DFT results

YLuO3 (0001) surface (R-3, no. 148), 14.9 Å thick film by DFT-PBEsol -> ionization energy 3.3 eV
Zr2TiN3 (P-62c, no. 190) by MACE-MPA-0 (machine-learned potential) -> volume 12 Å³/atom
vanadium diboride (P-3m1, no. 164), point defect F_B, 1/36 substitution by DFT-r2SCAN -> lattice constant a 2.999 Å, lattice constant c 3.035 Å, mean distance from the doped site to its 3 nearest neighbours 1.975 Å, change in volume per atom 1.669 %
FeCr2Se4 (0 1 0) surface (C2/m, no. 12), 9.0 Å thick film by DFT-HSE06 (remark: doubtful: it includes the strain energy of another functional's geometry) -> surface energy 0.8 J/m2
Cu2CdSiSSe3 (Cm), (010) surface, 8.0 Å film by N12-SX -> ionization energy 6.0 eV
UCo (1 1 0) surface (I213, no. 199), 8.8 Å thick film by DFT-PBEsol -> net magnetic moment 0.2 μB/atom
LaRuGe3 (I4mm, no. 107) by r2SCAN+rVV10 -> density of states within about 0.4 eV of the Fermi level 0.371 states/eV per atom
CaMgAu2 (11-20) surface (R-3m, no. 166), 11.6 Å thick film by BLYP -> density of states within about 0.2 eV of the Fermi level 0.378 states/eV per atom
ZrTiN2 (P-3m1, no. 164), point defect V_N^0 (next to 3 Ti and 3 Zr), 32-site supercell, all Δμ = 0 relative to the elemental phases by DFT-PBEsol -> formation energy 3.1 eV
Co3Ga2Al (P4/mmm, no. 123) by DFT-r2SCAN -> density of states within about 0.2 eV of the Fermi level 0.539 states/eV per atom
Y2Co12P7 (P-6, no. 174), point defect S_P (site 1 of 3), 1/14 substitution by r2SCAN+rVV10 (remark: doubtful: it includes the strain energy of another functional's geometry) -> substitution energy 0.7 eV
RuPt (P4/mmm), (110) surface, 7.6 Å film by DFT-r2SCAN -> work function 5.4 eV